Calculated properties

Calculations on MgYAu2 (space group P63/mmc) with WC yield a ΔHf of -0.80 eV per atom.
Calculations on calcium magnesium oxide (space group Pmmn) with DFT (r2SCAN) yield a ΔHf of -3.04 eV per atom.
Calculations on Ba3Zn4Ge2 (space group C2/m) with DFT-PBEsol yield a ΔHf of -0.38 eV per atom.
Calculations on Au4SnGeSb2 (space group Imma) (Imma-type order, 62% pairs of dissimilar atoms) with hybrid DFT (HSE06) (remark: doubtful: it includes the strain energy of another functional's geometry) yield a ΔHf of 0.06 eV per atom.
With SCAN+rVV10, we obtain for V6GaN (space group R-3) (remark: doubtful: it includes the strain energy of another functional's geometry) a ΔHf of -0.47 eV per atom.
Calculations on Nb2Au4Cd3 (space group P-3m1) with DFT (r2SCAN) yield a ΔHf of 0.00 eV per atom.
With hybrid DFT (HSE06), we obtain for W2Ti2S5Se3 (space group P3m1) (remark: doubtful: it includes the strain energy of another functional's geometry) a ΔHf of -0.88 eV per atom.
Calculations on uzonite (tetraarsenic pentasulfide) with rev-vdW-DF2 yield a ΔHf of -0.20 eV per atom.